## trigonal Al2 Cr1 La3 O9 (space group P-3m1)
r²SCAN+U results
average spin moment m_s per Cr site including the moments it induces: 3 Bohr magnetons

## trigonal O6 Ru1 Sb1 Sr1 (space group P312)
r²SCAN results
average spin moment m_s per Ru site including the moments it induces: 3 Bohr magnetons

## monoclinic Cr1 F4 In1 (space group C2/m)
r²SCAN+U+rVV10 results
average spin moment m_s per Cr site including the moments it induces: 3 Bohr magnetons

## monoclinic Fe1 Si2 Y1 (space group P2_1/m)
r²SCAN results
remark: With all its spins parallel, the crystal lies 401 meV per spin above this order in r2SCAN, which is far more than in the model. So its spins don't follow the model, and none of these values can be relied on
average spin moment m_s per Fe site including the moments it induces: 0.33 Bohr magnetons

## α-iron(II) sulphate
r²SCAN+U results
average spin moment m_s per Fe site including the moments it induces: 4 Bohr magnetons

## trigonal Ba3 O9 Pt2 Sr1 (space group P-3m1)
r²SCAN results
average spin moment m_s per Pt site including the moments it induces: 1 Bohr magnetons

## tetragonal Ba1 Fe1 P2 Ru1 (space group I-4m2)
r²SCAN results
remark: With all its spins parallel, the crystal lies 129 meV per spin above this order in r2SCAN, which is far less than in the model. So its spins don't follow the model, and none of these values can be relied on
average spin moment m_s per Fe site including the moments it induces: 1.76 Bohr magnetons

## orthorhombic Ba3 Cr2 O9 Ta1 (space group Ama2)
r²SCAN+U results
average spin moment m_s per Cr site including the moments it induces: 2.5 Bohr magnetons